We ran PBEsol ΔSCF on HSE06 geometries on a Ga atom (bonded to 3 N at 1.96 to 2.00 Å; 0.0 Å from the defect's centre; 0.7 Å into the GaN from the interface at the Ga face (0001) of GaN) at a Ga dangling bond (backed by three N) (charge 0; spin moment 1 μB; 0.7 Å into the GaN from the interface at the Ga face (0001) of GaN) in a stack of slab of GaN with SiO$_{2}$-covered polar faces (remark: atoms' shifts narrowly missed their lab check; one small model of the interface) and found that its initial-state term of ΔE$_{B}$(Ga 2p) relative to the same atom in the defect-free model is 0.34 eV and its final-state relaxation contribution to the Ga 2p BE shift vs. the same atom with no defect is -0.22 eV.

We ran rev-vdW-DF2 on the band of the Si-O stretch of OH bonded to Si (mixed with the motion of the slab's own bonds; the lower in wavenumber of 2 such; one mode per cell) at the reacting site before the step O-H* + (O)2Hf(C5H5)(NMe2)* → (O)3Hf(C5H5)* + HNMe2 (earlier: HfCp(NMe2)3 binds at O-H and loses NMe2 as HNMe2, then the grafted group loses NMe2 as HNMe2 to another O-H) on a-SiO$_{2}$ with 4.1 surface OH sites per nm² (lateral cell size 1.5 nm²) (remark: not checked against measurements; one small patch, and a learned potential made the glass) and found that its out-of-plane IR intensity per cell is 0.0 km/mol.

We ran HSE06 on r2SCAN+rVV10 geometries on polar o-Hf$_{0.25}$Zr$_{0.75}$O$_{2}$ with 3.12% of the cations replaced by Ba and 1.56% of the O sites left vacant as compensation (zero stress, single Zr$_{24}$Hf$_{7}$BaO$_{63}$ SQS, lowest-energy unconstrained switching path found, 32 f.u. reversed) and found that its calculated band-gap energy (at the transition state) is 5.27 eV.

We ran r2SCAN+rVV10 on a surface Mg atom (bonded to 5 O, and to O of the adsorbate; level with the adsorbate-free surface's top heavy atom; one of 3 alike) beside intact adsorbed Mo(CO)6 on bare MgO(100) (coverage 0.71 per nm²) (remark: a bond of the surface opens) and found that its length of the shortest magnesium–oxygen bond is 2.09 Å, its d$_{max}$(Mg–O) is 2.15 Å and its Mg–O(ads) bond length is 2.39 Å.

When the metathesis reaction SiH$_{2}$F$_{2}$ + AlH$_{3}$ → SiH$_{3}$F + AlH$_{2}$F in the gas phase is calculated with ωB97M-V//ωB97X-D3(BJ) (remark: not checked against measurements), the ΔH$_{rxn}$ at 298 K is -36.6 kJ mol⁻¹, the Gibbs free energy of the products relative to the reactants at 100 °C and 1 bar is -40.1 kJ mol⁻¹, the Gibbs free energy of the products relative to the reactants at 200 °C and 1 bar is -41.0 kJ mol⁻¹, the Gibbs free energy of the products relative to the reactants at 300 °C and 1 bar is -41.9 kJ mol⁻¹ and the Gibbs free energy of the products relative to the reactants at 400 °C and 1 bar is -42.8 kJ mol⁻¹.

When the reaction Al(CH3CH(CH2)CH3)Br2* → Al(CH3CH(CH2)CH3)Br* + Br* on Al-terminated D023-ZrAl3(110) is calculated with harmonic transition-state theory on r2SCAN+rVV10//rev-vdW-DF2 (remark: the same calculation in rev-vdW-DF2 missed its lab check on barriers), the decadic logarithm of the forward rate coefficient in s⁻¹ at 200 °C is 11.9, the decadic logarithm of the forward rate coefficient in s⁻¹ at 300 °C is 12.0, the decadic logarithm of the forward rate coefficient in s⁻¹ at 400 °C is 12.0, the log10(k$_{rev}$/s⁻¹) at 300 °C, per site at unit coverages is 10.6 and the log10 of the probability of reaction per surface impingement from the gas at 300 °C is 0.0.

We ran RPBE//r2SCAN+rVV10 on the reaction Si-H* + BEt3 → Si-BEt2* + C2H6 (ligand exchange on a hydrogen-ended surface) on 2×1-reconstructed Si(100) surface with each dimer atom capped by a single hydrogen atom (periodic cell with a 1.18 nm² cross section) (remark: not checked against measurements) and found that its E(pre-reaction complex) − E(surface) − E(gas-phase reactant) is 0.41 eV, its reaction energy with reactants and products at infinite separation is 0.08 eV, its E(separated products) − E(separated reactants) at the best site found is 0.12 eV, its relative energy of the adsorbed product state before desorption (separated reactants = 0) is 0.23 eV and its desorption energy of the gaseous byproduct is -0.15 eV.

We ran DD-PBE0 on HSE06 geometries on Mn$_\text{Ga}$ in wurtzite GaN (space group P6$_{3}$mc, hexagonal) (charge +1, spin 3/2, about Cs symmetry, nucleus: Ga with 4 N at 1.93 to 1.95 Å, 3.23 Å from the atom with the most spin, mean of 2 alike) (remark: the isotropic part lacks core polarization) and found that its A$_{iso}$(⁶⁹Ga) is 21.1 MHz and its dipolar hyperfine coupling T(⁶⁹Ga) (A∥ = A$_{iso}$ + 2T) is 1.75 MHz.

We ran HSE06 (relaxed in HSE06) on a single H trapped at an O vacancy in amorphous In–Si–O with an In:Si cation ratio of 5:1 (site average) (remark: a learned potential made the glass; not checked against measurements; in r2SCAN it would probably ionise first at some sites) and found that its min. single-hop energy barrier for hydroxyl formation from H bound to metal, charge state +1 is 1.19 eV and its lowest elementary-step migration energy of metal-bound H to another metal, charge +1 is 1.36 eV.

We ran PBEsol on r2SCAN+rVV10 geometries on an M-phase (P21/c) Hf$_{0.5}$Zr$_{0.5}$O$_{2}$ (100) film with 6 layers of metal ions and vacuum on both sides (27 Å² in-plane cell with alternate Hf and Zr layers, 1 O replaced by 1 × 2 F at each of the two surfaces) (remark: not checked against measurements) and found that its size of the vacuum-level shift from one face to the other is 0.01 eV.

When the (B$_\text{Al}$–Si$_\text{Al}$) defect complex in wurtzite AlN (space group P6$_{3}$mc, hexagonal) (charge -1, atom: B with 3 N at 1.66 to 1.68 Å and 2 Al at 2.19 to 2.21 Å, part of the defect) is calculated with PBEsol ΔSCF on r2SCAN geometries (remark: such values missed their lab check, which had only other elements), the B 1s core-level binding energy shift relative to substitutional B on the Al site in charge state 0 is -2.97 eV.

We ran ωB97X-D3(BJ) on the transition state for gas-phase ligand exchange between RhCl3 and In(CH3)3 to give Rh(CH3)Cl2 and In(CH3)2Cl (singlet path) and found that its imaginary frequency magnitude is 99 cm^-1, its additional inter-reactant Rh–In bond distance is 2.87 Å, its Mayer bond index of the additional Rh–In bond joining the two reactants is 0.12 and its Σq_Hirshfeld (atoms of reactant 1) is -0.24 e.

When a near-interface Ga vacancy, HfO$_{2}$ on (110) GaAs (3.3 Å into the GaAs from interface 2, the lower (110) face of GaAs against HfO2, at a site bonded to 4 As, Fermi level at the VBM of GaAs, against α-Ga) is calculated with r2SCAN meta-GGA (remark: one site in one model; the defect moves or rebonds away from this site; not checked against measurements), the E$_{form}$(q = +1) is 3.09 eV.

When the O-S pair (interstitial O and S on Mo's site) in Mo (space group Im-3m) (108-site supercell, 2.39 Å apart, sharing no host neighbours, O beside 5 Mo) is calculated with RPBE on rescaled r2SCAN geometries (remark: not checked against measurements; the interaction reaches far, so further shells and periodic images may matter), the E$_{b}$ (positive if bound) is 1.702 eV.

We ran rev-vdW-DF2//r2SCAN+rVV10 on the reaction O-H* + ZnEt2 → O-ZnEt* + C2H6 (first ligand exchange) on hydroxylated rutile SnO$_{2}$(110) with 4.7 terminal OH and 4.7 bridging OH per nm² (1.29 nm² slab cell) (remark: r2SCAN+rVV10 missed its lab check on barriers; sensitive to the slab's thickness; the path was followed in a higher electronic state) and found that its ΔE‡ measured from the infinitely separated reactants is -0.10 eV and its reverse barrier from the adsorbed products is 1.40 eV.

We ran PBE0-D3(BJ)//ωB97X-D3(BJ) on the gas-phase dissociation Y(NH2)(NEtMe)2 → Y(NH2)(NEtMe) + NEtMe (remark: not checked against measurements) and found that its bond dissociation energy at 0 K is 3.38 eV.

We ran HSE06 hybrid DFT on Pd$_\text{Ga}$ in CuAu-I ordered GaInAs$_{2}$ (ordered alloy, ground-state structure in each charge state) (remark: the spin is unsure; not checked against measurements) and found that its change in charged-state formation energy at E$_{F}$ = VBM, q = -1, hydrostatic ΔV/V = -1.5% is -20 meV, its change in charged-state formation energy at E$_{F}$ = VBM, q = -1, hydrostatic ΔV/V = +1.5% is 18 meV, its formation energy at -2% (001) biaxial strain relative to the unstrained crystal, charge state -1, Fermi level at the valence band maximum is 170 meV, its formation energy at +2% (001) biaxial strain relative to the unstrained crystal, charge state -1, Fermi level at the valence band maximum is -191 meV, its strain-induced shift in formation energy for the lowest-energy defect orientation, uniaxial stress along tetragonal [100], -1% strain, q = -1, E$_{F}$ = E$_{VBM}$ is 1 meV and its strain-induced shift in formation energy for the lowest-energy defect orientation, uniaxial stress along tetragonal [100], +1% strain, q = -1, E$_{F}$ = E$_{VBM}$ is -75 meV.

When the band of the antisymmetric Si-N stretch of N bonded to Hf and two Si (one mode per cell) at the reacting site after the step N-H* + HfBr4 → N-HfBr3* + HBr on β-Si$_{3}$N$_{4}$(0001) with 6.0 NH$_{2}$/nm² and 6.0 NH/nm² (lateral cell size 1.5 nm²) is calculated with r2SCAN+rVV10 (remark: not checked against measurements; the product may have lower forms), the out-of-plane IR intensity per cell is 51 km/mol.

We ran ωB97M-V//r2SCAN+rVV10 on the reaction Hf* + F* + Hdmae(g) → Hf(dmae)* + HF(g) (dmae = 2-dimethylaminoethoxide) at a top Hf atom (originally bonded to 6 F) on (100) facet of HfF$_{4}$ (lateral cell area of 1.52 nm²) (remark: not checked against measurements) and found that its reaction energy ΔE for taking up the ligand is -1.28 eV.

We ran r2SCAN meta-GGA on Mn substituting for Ge at the Lomer dislocation in Ge (space group Fd-3m, cubic) (Burgers vector 1/2⟨110⟩, line along ⟨110⟩, glide plane (001), core structure: 5/7 ring, one defect per 16.1 Å of line) (remark: this method missed its lab check in Si; the crystal between the cell's cores is strongly sheared) and found that its dislocation binding energy of the defect with charge -2, positive if attractive is 1.41 eV.

When polar orthorhombic (Pca21) Hf$_{0.5}$Zr$_{0.5}$O$_{2}$ with Ge on 3.12% of the cation sites and Ti on 3.12% of the cation sites (stress-free, one SQS (Hf$_{15}$Zr$_{15}$GeTiO$_{64}$), homogeneous switching, polar layers become spacers and spacers become polar) is calculated with DFT (PBEsol) (remark: not checked against measurements), the reaction energy of polarization switching, E$_{final}$ − E$_{initial}$, without dopant rearrangement is -1.1 meV per formula unit and the switched charge density along c divided by two (P$_{s}$) is 49.9 μC/cm2.

We ran HSE06 on r2SCAN geometries on an O atom (bonded to 4 Zn; 3.63 Å from the defect) at an O vacancy holding two H (charge +2; as one H on metal and a hydroxyl; the missing O was bonded to 4 Zn; nearest metals Zn at 1.8 Å, Zn at 1.9 Å, Zn at 2.1 Å, Zn at 2.4 Å and Zn at 3.4 Å) in amorphous Ga-Zn oxide (Ga:Zn = 1:2) (remark: such values missed their lab check; a learned potential made the glass) and found that its C_Q (e²qQ/h) of ¹⁷O is 2.15 MHz.

We ran rev-vdW-DF2 on substitutional Ti at the Nb site 1.2 Å below the Si-terminated NbSi$_{2}$(10-12) surface and found that its nearest-neighbor Ti–Nb distance is 3.21 Å.

When Si on Hf's site next to interstitial O in HfO2 (space group Pca21) (charge -1, spin 1/2, about C1 symmetry, nucleus: Hf with 7 O at 2.03 to 2.21 Å, 3.42 Å from the atom with the most spin) is calculated with HSE06 hybrid DFT (remark: this charge is never the stable one; the electron may be partly the host's own; the isotropic part lacks core polarization), the smallest-magnitude principal value of the ¹⁷⁷Hf hyperfine tensor is -6.42 MHz, the principal component of A(¹⁷⁷Hf) with the second-largest magnitude is -9.94 MHz and the hafnium-177 hyperfine interaction tensor eigenvalue farthest from zero is -10.7 MHz.

We ran r2SCAN meta-GGA on a Ga atom (with a share of the trapped electrons; neighbours O at 1.86, 1.91 and 1.96 Å; nearest metal Ga at 2.42 Å; 1.7 Å from the defect) at an O vacancy (charge 0; the missing O was bonded to 3 Ga; nearest metals Ga at 1.7 Å, Ga at 2.2 Å, Ga at 2.2 Å, Ga at 3.4 Å and Ga at 3.5 Å) in a-InGaO (In:Ga = 1:5) (remark: not checked against measurements; a learned potential made the glass; includes a lasting rearrangement of the glass; with the core hole its sign may differ) and found that its Ga 1s binding energy shift in the initial-state approximation, relative to the Ga mean in the pristine film is 0.07 eV and its ΔE$_{B}$(Ga 1s, initial state) with respect to the same site in the defect-free cell is 0.00 eV.

When a bilayer of H-MoSeTe (Se-Mo-Te from the bottom) on H-MoSeTe (Te-Mo-Se from the bottom) in AbA BcB stacking (bottom-up stacking notation, uppercase anions) is calculated with DFT-LDA (remark: not checked against measurements), the calculated band-gap energy is 0.46 eV.

We ran LAK on r2SCAN geometries on an H atom (of a hydroxyl; nearest O at 0.967 and 2.47 Å; its O has Ga at 2.02 Å (which has 5 O), Ga at 2.04 Å (5 O)) at interstitial H (charge -1; as a hydroxyl; nearest metals Ga at 2.4 Å, Ga at 2.5 Å, Ga at 2.9 Å, Ga at 3.0 Å and Ga at 3.2 Å) in a-GaZnO (Ga:Zn = 5:1) (remark: such values missed their lab check, which had only other elements; a learned potential made the glass; metals trap two of the electrons; includes a lasting rearrangement of the glass) and found that its electric quadrupole coupling constant C_Q of the ²H nucleus is 0.300 MHz and its quadrupolar asymmetry parameter η$_{Q}$ is 0.02.

When La substituting for Al in amorphous Al$_{2}$O$_{3}$ sandwiched between Ru(0001) electrodes (amorphous Al$_{2}$O$_{3}$ region, 4.1 Å away from the last atomic plane of the electrode at interface 1, bonded to 5×O, 10.5×10¹³ cm⁻²) is calculated with r2SCAN meta-GGA (remark: one site in one model; the defect moves or rebonds away from this site; only its sign was checked against measurements), the ΔΦ$_{B}$,n (> 0 when the effective work function increases) is 0.29 eV.

When the etch step *OH + *OH → *O + H2O(g) (H2O forming from OH and a neighbouring OH; once the site has reacted with 2 HF) on β-Ga$_{2}$O$_{3}$(010) (clean surface) (periodic slab with a lateral area of 1.37 nm²) is calculated with rev-vdW-DF2//r2SCAN+rVV10 (remark: not checked against measurements; the initial surface may have a lower form; the surface is metastable, as it has a lower form), the ΔE$_{rxn}$ (to separated products) is 2.60 eV.

We ran r2SCAN+rVV10 on a single Ta adatom on the Pt(100) surface and found that its adatom–Pt bond length (shortest) at the lowest-barrier diffusion transition state is 2.29 Å, its adatom z coordinate at the saddle point of the easiest hop, with the clean surface's topmost atom at z = 0 is 1.64 Å, its Bader charge at the transition state for the most favourable hop is 1.35 e and its abs(m$_{s}$) of the adatom from Hirshfeld partitioning, saddle point of the lowest-barrier hop is 0.00 Bohr magnetons.

We ran rev-vdW-DF2 on HCOOH* → CHOH* + O* on Ir(211) already carrying 9.1 × 10¹⁴ CO/cm² (simulation cell of 1.09 nm² in the surface plane) (remark: this method missed its lab check on clean surfaces' barriers; the barrier may be too high, as the path starts above the reactants' lowest state) and found that its activation energy (E$_{a}$) relative to the adsorbed reactant state is 1.44 eV, its reverse E$_{a}$ relative to isolated adsorbed products is 0.45 eV, its saddle-point energy with respect to the gaseous reactant is 0.84 eV and its transition-state destabilization relative to the clean surface, both energies referenced to the gas (positive = less stable) is 1.32 eV.

We ran r2SCAN+rVV10 on FE KNbO$_{3}$ (tetragonal, P4mm, (001) orientation) between the Rh-terminated faces of two RhAl(001) electrodes shorted together (16 cation planes thick, ending in NbO2 below and KO above, CsCl-type RhAl strained to fit the film, abrupt single-domain model, polarized toward the top interface, reached by spontaneous reversal from the opposite polarity) (remark: not checked against measurements; the electrode is strained by up to 5.6%; sensitive to the k-mesh; carriers spilled into the film in r2SCAN+rVV10, so barriers and fields reflect a pinned band edge, not the interface) and found that its electric flux density D at mid-thickness of the film is 35.1 μC/cm2.